Computed values

- Sr₈Mn₂FeN₈ in C2/m: DFT-r2SCAN average volume per atom 18.9 Å3/atom
- Ni₅PtZn₂(101) surface in I4/mmm: DFT-r2SCAN surface energy σ 1.72 J m-2
- YTa₃C₄(011̄8) surface in R3̄m: DFT-PBEsol work function 3.46 eV
- Co₅Pt₆Si in P4/mmm: DFT-r2SCAN formation energy -0.22 eV/atom
- Mn₄Sb₂O₉ in P3̄c1: r2SCAN+U average volume per atom 11.8 Å3/atom
- NaRh₅P₃ in Pnma: DFT-r2SCAN density 8.14 g/cm3, energy above the convex hull of competing phases 41 meV per atom, cohesion energy 5.05 eV/atom, density of states at the Fermi energy 0.34 per eV per atom
- Ca3Ga2Te2O12 in I41/acd: DFT-r2SCAN density 4.76 g/cm3, energy above the convex hull of competing phases 29 meV per atom, cohesion energy 4.81 eV/atom
- CeMo₆Se₆S₂ in R3̄: DFT-PBEsol formation energy -0.84 eV/atom
- Sc2O2Se in P63/mmc: r2SCAN+rVV10 B0 142 GPa
- GaCrSiO₅ in P1̄: DFT-r2SCAN net spin moment 0.00 μB per atom
- ruthenium monophosphide in P1̄: DFT-HSE06 calculated energy gap 0.00 eV
- Tm3Bi13O24 in P1: DFT-r2SCAN B0 70 GPa
- Sc₂HfGe₄Se₉(011) surface in P1̄: r2SCAN+rVV10 surface energy σ 0.31 J m-2
- NaLaSe₂ in C2/m: DFT-r2SCAN formation energy -1.99 eV/atom
- Sr₇Pb₂Ta₂N₆ in C2: r2SCANh net spin moment 0.00 μB per atom
- RbBi₂ in P6₃/mmc: r2SCAN+rVV10 density 7.63 g/cm3, energy above the convex hull of competing phases 29 meV per atom, cohesion energy 2.32 eV/atom, density of states at the Fermi energy 0.44 per eV per atom
- LiZn₈Al₂₁Te₄₀ in P4̄: DFT-HSE06 formation energy -0.61 eV/atom
- Zr₃TlC₂Sb in P3m1: DFT-r2SCAN formation energy -0.73 eV/atom
- LiHgBO3 in P-6: DFT-r2SCAN density 6.56 g/cm3, energy above the convex hull of competing phases 53 meV per atom, cohesion energy 4.58 eV/atom
- Li₄Zn₅Ga₂SiAs₈(102) surface in P4̄2m: DFT-r2SCAN surface energy σ 0.58 J m-2
- MgZn2Te3 in I-4m2: DD-RSH-CAM with spin-orbit coupling calculated energy gap 2.74 eV
- CsTi₃W₆Si₁₈N₃₆ in P6̄m2: DFT-r2SCAN calculated energy gap 0.00 eV
- cobalt(III) oxide in C2/m: r2SCAN+U formation energy -1.11 eV/atom
- TaNb₄S₄ in Pm: DFT-r2SCAN formation energy -0.93 eV/atom